Task: estimate the MS-B86bl result for a two-dimensional structure of Sb6S4Te5 [C2/m] (2-layer-thick film).
Answer: calculated smallest direct gap 0.597 eV